| crystal | space group | method | formation energy [eV per atom] |
|---|---|---|---|
| ReOs3B2 | No. 156 | r2SCAN | -0.2 |
| HfSnCl6 | No. 149 | r2SCAN+rVV10 | -1.8 |
| CoMn2F6 | No. 10 | r2SCAN+U | -2.7 |
| CsCu3O4 | No. 65 | PBE | -0.7 |
| SrNi3O6 | No. 63 | r2SCAN | -1.5 |
| Cs3Cu2O4 | No. 63 | r2SCAN+rVV10 | -1.2 |
| Cu2Ti3O7 | No. 12 | HSE06 | -2.5 |
| NaTl2FeF6 | Fm-3m | r2SCAN+U | -2.5 |
| tristrontium tungstate | No. 225 | HSE06 | -2.6 |
| YWC2 | No. 62 | PBE | -0.3 |
| MnFeP | No. 129 | r2SCAN | -0.5 |
| AgLuF4 | No. 141 | r2SCAN+rVV10 | -3.3 |
| TaFeSi | No. 189 | r2SCAN | -0.5 |
| Hf6Co8Ir8Si7 | Fm-3m | r2SCAN | -0.8 |
| Th2Mn3Fe | No. 5 | r2SCAN | 0.0 |
| KNaAg2(CO3)2 | No. 1 | r2SCAN | -1.4 |